| formula | case | functional | nearest-neighbour distance dNN of Br (neighbour: Ti), charge +1 [Å] | Δr(Br) from the lattice site, q = +1 [Å] | nearest-neighbour distance dNN of Br (neighbour: Ti), charge 0 [Å] | Δr(Br) from the lattice site, q = 0 [Å] |
|---|---|---|---|---|---|---|
| rutile (TiO2) | bromine replacing oxygen | DD-RSH-CAM | 2.39 | 0.34 | 2.39 | 0.37 |